{"compound": "SiO₂(101) (α-cristobalite, 4.9 single silanols/nm²)", "system": "band of the bend of OH bonded to Si (mixed with the Si-O stretch of OH bonded to Si; motion of the slab's own bonds; 3 modes per cell) at the reacting site before the step O-H* + Hf(OMe)4 → O-Hf(OMe)3* + MeOH, A_cell = 1.6 nm²", "method": "r2SCAN+rVV10", "remark": "not checked against measurements", "IR intensity per cell with the field normal to the surface [km/mol]": 6.5}